Formula	Symmetry	Functional	ν_VRH	Longitudinal wave speed cL in a polycrystal [km/s]	Transverse elastic wave velocity in the polycrystal [km/s]	Debye temperature from elastic constants [K]
cubic SnCsI3	-	r2SCAN	0.286	2.601	1.425	129.6
Ti2SrBaO6	Fm-3m, cubic	LDA	0.238	7.934	4.649	671.3